Simulation summary

| formula | space group | case | method | remark | result |
|---|---|---|---|---|---|
| MoNbW₂ | Fm3̄m, #225 | - | PET-MAD-S 1.6 (machine-learned potential) | without LO-TO splitting | ω_max(Γ) 209 cm^-1 |
| AlAs₂B₂Sb | Imm2, #44 | - | PBEsol | - | electronic density of states near the Fermi level (within about 0.2 eV) 0.169 states/eV per atom |
| C₂TiW₂ | Immm, #71 | - | PET-OMAD-S (machine-learned potential) | - | bulk modulus B0 224 GPa |
| ordered YClI₀.₅Br₁.₅ | P1, #1 | - | rVV10 | - | mean atomic volume 35.0 Å³/atom |
| AuNi₂ | I4/mmm, #139 | - | PBEsol | - | elastic constant C12 160.7 GPa; elastic constant C13 186.2 GPa; elastic constant C33 207.1 GPa; elastic constant C44 109.2 GPa; highest spin magnetic moment among all atomic sites 0.564 μ_B; Poisson's ratio (Hill) 0.366 |
| BiLaNi | F4̄3m, #216 | +3.6% shear, axes [001] and [110] | LDA | without LO-TO splitting | ω_max(Γ) 151 cm^-1 |
| CsRbCaCl4 | I4mm | -1.2% biaxial strain in the (001) plane | AM05 | - | mean atomic volume 34.4 Å³/atom |
| SrWO4 | P2/c | - | r²SCAN | - | calculated Eg 3.51 eV |
| C₃NbSi₂ | P3m1, #156 | - | optB88-vdW | - | electronic density of states near the Fermi level (within about 0.2 eV) 0.510 states/eV per atom |
| Al₂O₉Sr₃Ti | P3̄m1, #164 | biaxially strained by +0.5% in the (0001) plane | PBEsol | - | lowest optical phonon frequency at Γ (imaginary shown as negative) 125.4 cm^-1 |
| ZnSc2Zr | P4/mmm | - | r²SCAN | - | electronic density of states near the Fermi level (within about 0.2 eV) 0.984 states/eV per atom; ⟨vF⟩ 2.381 10⁵ m/s; orientationally averaged unscreened plasma frequency 3.298 eV; basal-plane Drude plasma energy ħω_p 3.626 eV; intraband plasma energy for polarisation parallel to the c axis 2.517 eV; directionally averaged resistivity–mean free path product 13.80 10⁻¹⁶ Ω m² |
| O₄W₂Zn | Fd3̄m, #227 | biaxially strained by -2.25% in the (111) plane | LDA | - | electronic density of states near the Fermi level (within about 0.4 eV) 0.397 states/eV per atom; E_strain 4.202 meV/atom; half-trace of the in-plane stress tensor (compression negative) -2.426 GPa |
| NbMo2C | Cmcm | - | HSE06 | - | ΔHf -0.07 eV/atom |
| MoV₄ | R3̄m, #166 | P = 8 GPa | PET-OMAD-S (machine-learned potential) | - | lowest optical phonon frequency at Γ (imaginary shown as negative) 182.0 cm^-1 |
| ordered HgSn₀.₅Si₀.₅Sb₂ | I4̄, #82 | - | LDA | - | bulk modulus B0 51 GPa |
| AgK₃O₂ | Ibam, #72 | - | HSE06 | - | calculated minimum direct energy gap 3.071 eV |